Simulation summary

Hf3NbNi2 [Fmm2] / DFT (PBEsol) / calculated band gap 0.00 eV
Ta₂CrRu [P4/mmm] / PBEsol+DMFT / calculated band gap 0.00 eV
Pd₄Ga [Cmmm], in the unit cell of Pd₄Si / DFT (r2SCAN) / calculated band gap 0.00 eV
Pb₅SeTe₄ [C2/m], (010)-plane biaxial strain: +3% / DFT (r2SCAN) / calculated band gap 0.80 eV
MgHg₂ZnTe₄ [P4̄m2], in the unit cell of CdHg₂ZnTe₄ / MS-B86bl / calculated band gap 0.44 eV
VWCN [P3m1], uniaxial ε_[112̄0] = +1.6%, ε⊥ = 0 / rev-vdW-DF2 / calculated band gap 0.00 eV
RuAuZnSn [F-43m] / optB88-vdW / calculated band gap 0.00 eV
SO₂ [C2/c] / DD-RSH-CAM / calculated band gap 4.56 eV
MoW₃ [Immm], (010)-plane biaxial strain: +1% / HSEsol / calculated band gap 0.00 eV
BaAg2TiF8 [P2/m] / DFT (PBEsol) / calculated band gap 1.95 eV
Mo₃WSe₁₂ [P1̄] / hybrid DFT (HSE06) / calculated band gap 0.00 eV
In₇NAs₆ [R3] / AK13 / calculated band gap 0.26 eV
Cr₃N [P6₃22], ε_biax = -4.5% in the (0001) plane, all other strains zero / HSE12s / calculated band gap 0.00 eV
wurtzite HgTe / r2SCAN0 (remark: doubtful: the k-mesh, or the interpolation on it, may be too coarse) / calculated band gap 0.85 eV; vs observed: HgTe (zincblende, F-43m): band gap 0.0 eV (298 K, zero-gap, direct)
Ga₂Al₄PNAs₄ [Cm], under +3% shear between [001] and [010] / PBEsol+D3(BJ) / calculated band gap 0.27 eV
GaSeI [C2/m], in the unit cell of AlSeI / MS2 / calculated band gap 1.42 eV